Calculated properties

Q: What does HSE06 hybrid DFT give for MnGaSn (I4mm) (at the lattice parameters of MnAlSn)?
A: The theoretical band-gap energy is 1.5 eV.

Task: estimate the HSE06 hybrid DFT result for ZnCd4S2Se3 (R3m) (+2% biaxial strain in the (0001) plane, other dimensions held).
Answer: theoretical band-gap energy 1.5 eV

Task: estimate the DFT (PBEsol) result for Ba<sub>2</sub>CdC<sub>3</sub>N<sub>6</sub> (C2/m).
Answer: hole effective mass m<sub>h</sub>* harmonically averaged over directions 1.181 m0 and highest Γ-point phonon frequency of the simulation cell 2031 cm⁻¹

Task: estimate the MN12-SX result for InAlO<sub>3</sub> (R3m) (P = 3 GPa).
Answer: theoretical band-gap energy 3.5 eV

Q: What does AM05 give for ordered CGe<sub>0.6</sub>Si<sub>0.4</sub> (R3m)?
A: The N(E) within ~0.2 eV of E<sub>F</sub> is 0.170 states/eV per atom.

Q: What does r2SCAN meta-GGA give for Fe<sub>2</sub>Ga (I4/mcm)?
A: The E<sub>form</sub> is 0.1 eV per atom.

Task: estimate the TM result for KBC (P6<sub>3</sub>/mmc) (remark: doubtful: it includes the strain energy of another functional's geometry).
Answer: E<sub>form</sub> 0.2 eV per atom

Task: estimate the PET-OMat-S+D3(BJ) (machine-learned potential) result for ZnIn<sub>3</sub>PTe<sub>4</sub> (P1).
Answer: G<sub>VRH</sub> 19.18 GPa, Hill-averaged Young's modulus 48.51 GPa, Poisson's ratio (Hill) 0.265, aggregate compressional wave velocity V<sub>P</sub> 3.262 km/s, polycrystalline transverse sound velocity 1.845 km/s and Debye temperature (elastic) 194.2 K